formula & space group & case & method & remark & thermopower at 900 K for a doping level of 1e+18 cm⁻³ [μV/K] & thermopower at 900 K for a doping level of 1e+19 cm⁻³ [μV/K] & thermopower at 900 K for a doping level of 1e+20 cm⁻³ [μV/K] & thermopower at 900 K for a doping level of 1e+21 cm⁻³ [μV/K] \\
\hline
Ca$_3$Ga$_2$N$_4$ & #15 & valence-band holes & HSE06 + spin-orbit coupling & - & 663 & 465 & 276 & 134 \\
chalcopyrite BeGeAs$_2$ & - & valence-band holes & r2SCAN + spin-orbit coupling & The undoped crystal's own electrons and holes change the coefficient by 10 μV/K or more up to 10¹⁸ per cm³ at 900 K, and the second set's often at heavier doping and lower temperature too. Those values hang on the gap, and on giving electrons and holes the same relaxation time. r2SCAN usually makes a gap too narrow. HSE06 gives these bands a gap of 1.19 eV & 491 & 415 & 232 & 95 \\